First-principles data

| formula | case | method | remark | result |
|---|---|---|---|---|
| amorphous 1:3:6 indium-gallium-zinc oxide | O atom (of those within 4 Å) whose 1s level changes most at an O vacancy (charge +2) | r2SCAN ΔSCF | not checked against measurements; a learned potential made the glass; some sites aren't minima in HSE06; most sites include a lasting rearrangement of the glass | scatter (1σ) of the core-level O 1s binding-energy shift (over 37 sites) 0.53 eV |
| a-In-Zn-O (cation ratio In:Zn = 1:5) | hydroxyl's O at an O vacancy holding two H (charge +2) | LAK ΔSCF on r2SCAN geometries | a learned potential made the glass; some sites include a lasting rearrangement of the glass | scatter (1σ) of the core-level O 1s binding-energy shift (over 6 sites) 0.51 eV |
| amorphous 10:1:1 indium-gallium-zinc oxide | hydroxyl's O at interstitial H (charge -1; with two electrons trapped on metals) | LAK ΔSCF on r2SCAN geometries | a learned potential made the glass; most sites may ionize in a larger cell; some sites aren't minima in HSE06; most sites include a lasting rearrangement of the glass; most sites are probably less stable than at charge +1 | scatter (1σ) of the core-level O 1s binding-energy shift (over 30 sites) 0.47 eV |